HSE run on Ag3In4Sn [P3m1], In-site Cd (next to 3 Ag and 9 In), 1 of 16 replaced (remark: doubtful: it includes the strain energy of another functional's geometry) finished: ΔE_sub = -0.06 eV
r2SCAN+D3(BJ) run on HfZr2SnSe8 [P-3m1], Hf-site Nb, 1 of 4 replaced finished: maximum site-projected spin moment = 0.700 μB
WC run on Cs2PtF4Cl2 [I4/mmm], Cs-site Ba, 1 of 8 replaced (remark: doubtful) finished: total spin moment per cell = 0.000 μB, maximum site-projected spin moment = 0.000 μB
HSE run on (110) CdZnTe2 surface [Pmc2_1], 3.8-Å-thick slab finished: ionization energy = 5.88 eV
vdW-DF-cx run on AgGa6Sn [P4/mmm], Ag-site Cu, 1 of 4 replaced finished: density of states within about 0.4 eV of the Fermi energy = 0.367 states/eV per atom
GGA-PBEsol run on BaMg3 [P63/mmc] finished: density of states within about 0.2 eV of the Fermi energy = 1.026 states/eV per atom
PET-OMat-S (machine-learned potential) run on Li2ZrCoCu2Al3 [Amm2] finished: θD from the mean sound velocity = 348.2 K
r²SCAN run on (100) V3Mo4 surface [I4/mmm], 6.1-Å-thick slab finished: average nearest-neighbor distance ⟨dNN⟩ = 2.483 Å, vertical distance between the film's topmost and bottommost nuclei = 5.066 Å, min. internuclear distance = 2.403 Å